DFT results

Within r2SCAN, a freestanding 0.66-nm-thick (100)-oriented thin film of CoSi [P213, no. 198] (12 atomic layers thick, both Co/Si surface layers 0.87 Å above the subsurface Co/Si layer as cut) (remark: not checked against measurements; magnetic here, unlike the bulk, perhaps spuriously) is found to have an excess energy over the bulk crystal (0 K) of 0.396 eV/atom and an excess energy per nominal surface area (0 K) of 1.98 J/m².
Within optB88-vdW//rev-vdW-DF2, Co(iPr-dad)2 adsorbed on Al/Co-terminated CoAl(110) (iPr-dad: 1,4-diisopropyl-1,4-diazabutadiene) (remark: the same calculation in rev-vdW-DF2 missed its lab check on binding energies) is found to have a harmonic free energy of adsorption at 10 Pa (200 °C) of -0.26 eV, a harmonic free energy of adsorption at 10 Pa (300 °C) of 0.13 eV and a harmonic free energy of adsorption at 10 Pa (400 °C) of 0.51 eV.
Within transition-state theory on rev-vdW-DF2//r2SCAN+rVV10, the reaction HfCp(NMe2)3 → C11H22HfN3* + H* (by C-H scission; HfCp(NMe2)3 = (cyclopentadienyl)tris(dimethylamido)hafnium) at a full inhibitor layer of butyl(dimethylamino)dimethylsilane (bound by SiMe2(nBu)(NMe2) → SiC8H20N* + ½ H2; 1.3 per nm²) on clean Cu(111) (cell footprint 1.48 nm², gas pressure set to 10 Pa) (remark: not checked against measurements; a product has no bond to the surface, and might desorb; assumes that the H is carried off; with estimated vibrations) is found to have a log10 of the net rate per site in s⁻¹, ignoring competing reactions (150 °C) of -7.8, a log10 of the net rate per site in s⁻¹, ignoring competing reactions (250 °C) of -6.8 and a log10 of the net rate per site in s⁻¹, ignoring competing reactions (350 °C) of -6.1.
gaseous SiMe(OMe)2 (name: dimethoxo(methyl)silicon) was studied in ωB97M-V//ωB97X-D3(BJ), where its root-mean-square radius of the orbital emptied by vertical ionization equals 1.7 Å.